First-principles data

PBEsol on HSE06 geometries run on w-AlN, B replacing Al next to a N self-interstitial, charge +2, spin 1/2, about Cs symmetry, nucleus: Al with 4 N at 1.85 to 1.94 Å, 2.74 Å from the atom with the most spin, mean of 2 alike finished: e²qQ/h of ²⁷Al = 8.21 MHz, local spin population from Voronoi analysis = 0.020 electrons
r2SCAN+rVV10 run on RuO4 on the clean TiN(111) surface, Ti-terminated, adsorbed without dissociation, 1.08/nm² (remark: partly dissociated, with a bond stretched by over 18%; may include a change of the slab's magnetic state; the slab's magnetism is unchecked; the slab's magnetism is probably much exaggerated; at best metastable, as a reacted form is lower in r2SCAN+rVV10) finished: E_def,surf = 0.43 eV, distortion energy of the adsorbate, E_dist,ads = 7.95 eV, interaction energy between the distorted adsorbate and distorted surface = -20.63 eV, non-local van der Waals contribution to the adsorption energy = -0.46 eV, ZPE change on adsorption = -0.03 eV, highest-frequency harmonic mode of the adsorbate = 934 1/cm
RPBE on rescaled r2SCAN geometries run on RuO2 [P42/mnm], C migration by the interstitial mechanism (remark: not checked against measurements; run without spin, though r2SCAN would give the crystal moments; one hop wasn't confirmed by a DFT saddle, so a barrier may be higher) finished: migration energy Em along [001] excluding zero-point energy = 0.86 eV, diffusion barrier along [001] with r2SCAN zero-point correction = 0.83 eV
transition-state theory with Eckart tunneling on PBE0-D3(BJ)//ωB97X-D3(BJ) run on the gas-phase abstraction Si(CH3)4 + O → Si(CH2)(CH3)3 + OH finished: log10 of the high-pressure-limit rate constant (cm³ molecule⁻¹ s⁻¹) at 100 °C = -11.3, log10 of the high-pressure-limit rate constant (cm³ molecule⁻¹ s⁻¹) at 200 °C = -11.2, log10 of the high-pressure-limit rate constant (cm³ molecule⁻¹ s⁻¹) at 300 °C = -11.2, log10 of the high-pressure-limit rate constant (cm³ molecule⁻¹ s⁻¹) at 400 °C = -11.1